DFT results

crystal	system	functional	remark	mean length of the Sb atom's bonds to the host (in the second atomic layer) [Å]	mean length of the Sb atom's bonds to the host (in the third atomic layer (between the dimer rows)) [Å]	mean length of the Sb atom's bonds to the host (in the fourth atomic layer (under a dimer row)) [Å]
clean silicon (001)-2×1 with an phosphorus top layer	neutral Sb atom on Si's site, 2.36 nm² cell	r2SCAN+rVV10	a carrier lies partly on the slab's underside	2.67	2.62	2.52